ScBiGa2O6 [R3] by DFT (PBEsol) → elastic constant C33 204.0 GPa, elastic constant C44 59.34 GPa, highest zone-centre vibration of the computed cell 648.6 cm⁻¹, Poisson's ratio (Hill average) 0.313, longitudinal speed of sound in a polycrystal 5.798 km/s, transverse speed of sound in a polycrystal 3.024 km/s
tetragonal In3Ga2P5 [I-4m2, no. 119] by DFT (PBE) → elastic constant C33 101.0 GPa, elastic constant C44 47.68 GPa
AgCuAl3 [P3m1] by DFT (PBEsol) → elastic constant C33 177.8 GPa, elastic constant C44 29.05 GPa, Poisson's ratio (Hill average) 0.373, longitudinal speed of sound in a polycrystal 5.133 km/s, transverse speed of sound in a polycrystal 2.311 km/s, elastic Debye temperature 308.0 K
rhombohedral Sn2ZrTiO6 [R3m, no. 160] by revPBE+U → elastic constant C33 129.0 GPa, elastic constant C44 13.43 GPa, highest zone-centre vibration of the computed cell 740.4 cm⁻¹, Poisson's ratio (Hill average) 0.367, longitudinal speed of sound in a polycrystal 4.825 km/s, transverse speed of sound in a polycrystal 2.212 km/s
PtNiSi [P3m1] by DFT (PBE) → elastic constant C33 174.1 GPa, elastic constant C44 59.82 GPa
tetragonal NaLiCl2 [P4/mmm, no. 123] by DFT (PBEsol) → elastic constant C33 63.44 GPa, elastic constant C44 15.85 GPa, Poisson's ratio (Hill average) 0.249, longitudinal speed of sound in a polycrystal 5.087 km/s, transverse speed of sound in a polycrystal 2.941 km/s, elastic Debye temperature 362.2 K
rhombohedral Hf5C2N3 [R-3m, no. 166] by DFT (PBE) → elastic constant C33 472.9 GPa, elastic constant C44 197.0 GPa, Poisson's ratio (Hill average) 0.208, longitudinal speed of sound in a polycrystal 6.169 km/s, transverse speed of sound in a polycrystal 3.745 km/s, elastic Debye temperature 537.6 K
PbSn2SSe2 [P3m1] by DFT (PBEsol) → elastic constant C33 81.48 GPa, elastic constant C44 50.50 GPa, Poisson's ratio (Hill average) 0.263
tetragonal Na3AsS4 (sodium thioarsenate) [P-421c, no. 114] by DFT (PBEsol) → elastic constant C33 42.78 GPa, elastic constant C44 3.68 GPa, highest zone-centre vibration of the computed cell 412.7 cm⁻¹, Poisson's ratio (Hill average) 0.355, longitudinal speed of sound in a polycrystal 3.711 km/s, transverse speed of sound in a polycrystal 1.760 km/s
trigonal SnSi3C2Ge2 [P3m1, no. 156] by DFT (PBE) → elastic constant C33 243.4 GPa, elastic constant C44 55.51 GPa
tetragonal PtNiAl2 [I4/mmm, no. 139] by DFT (PBEsol) → elastic constant C33 183.6 GPa, elastic constant C44 99.25 GPa, Poisson's ratio (Hill average) 0.376, longitudinal speed of sound in a polycrystal 5.002 km/s, transverse speed of sound in a polycrystal 2.232 km/s, elastic Debye temperature 317.4 K
rhombohedral Ge4Se3S [R3m, no. 160] by rVV10 → elastic constant C33 37.93 GPa, elastic constant C44 27.18 GPa, highest zone-centre vibration of the computed cell 208.6 cm⁻¹, energy of mixing from GeS and GeSe in the R3m structure 4.380 meV/atom, Poisson's ratio (Hill average) 0.259
tetragonal Hf3C2N [I4/mmm, no. 139] by DFT (PBEsol) → elastic constant C33 591.7 GPa, elastic constant C44 188.1 GPa
trigonal Pb6S5Se [P-3m1, no. 164] by DFT (PBEsol) → elastic constant C33 84.62 GPa, elastic constant C44 50.20 GPa, Poisson's ratio (Hill average) 0.267, longitudinal speed of sound in a polycrystal 3.605 km/s, transverse speed of sound in a polycrystal 2.033 km/s, elastic Debye temperature 226.9 K
trigonal SnGe2Se2Te [P3m1, no. 156] by DFT (PBE) → elastic constant C33 34.93 GPa, elastic constant C44 23.50 GPa, Poisson's ratio (Hill average) 0.235, longitudinal speed of sound in a polycrystal 3.295 km/s, transverse speed of sound in a polycrystal 1.939 km/s, elastic Debye temperature 214.4 K
tetragonal Mg4ZnO5 [I4/m, no. 87] by DFT (PBEsol) → elastic constant C33 288.9 GPa, elastic constant C44 131.9 GPa, Poisson's ratio (Hill average) 0.222, longitudinal speed of sound in a polycrystal 8.605 km/s, transverse speed of sound in a polycrystal 5.143 km/s, elastic Debye temperature 802.6 K